Simulation summary

1. (-111) facet of monoclinic HfO2 bearing 2.3 terminal and 2.3 bridging hydroxyl (OH) groups per square nanometer, reaction O-H* + MoO2Cl2 → O-MoO2Cl* + HCl at a full inhibitor layer of (dimethylamino)trimethylsilane (bound by SiMe3(NMe2) + H* → SiC3H9* + C2H7N; 3.1 per nm²), less one molecule per cell,, A = 1.31 nm², P = 10 Pa: transition-state theory on rev-vdW-DF2//r2SCAN+rVV10 (remark: not checked against measurements; a lower path may exist; from a constrained structure, not a true saddle; the reference layer relaxed to a lower form; the top may be a constrained point on the way into the layer; with estimated vibrations) lg(r_net / s⁻¹) per site, competing pathways excluded, T = 250 °C -2.0, lg(r_net / s⁻¹) per site, competing pathways excluded, T = 400 °C -1.1, lg(r_net / s⁻¹) per site, competing pathways excluded, T = 550 °C -0.9
2. pristine TiN(100), reaction [C7H6O]* + Ru(tmm)(CO)3 → [C7H6O]Ru(tmm)(CO)2* + CO (Ru(tmm)(CO)3 = tricarbonyl(trimethylenemethane)ruthenium) at a full inhibitor layer of benzaldehyde (bound by benzaldehyde → benzaldehyde*; 2.2 per nm²), less one molecule per cell,, A = 1.78 nm², P = 10 Pa: transition-state theory on optB88-vdW//r2SCAN+rVV10 (remark: not checked against measurements; the separated products may be too high; with estimated vibrations) Arrhenius activation energy for desorption of the gaseous product at 250 °C 0.37 eV, common logarithm of k_des in s⁻¹ for the volatile product at 250 °C 12.2